DFT results

crystal; space group; theory; interband ε2 (3 eV); interband ε2 (5 eV)
Ta5Mo4Zn; P4/mmm; r2SCAN meta-GGA; 20; 16
La2Au3Al6; P-62m; r2SCAN meta-GGA; 17; 6.7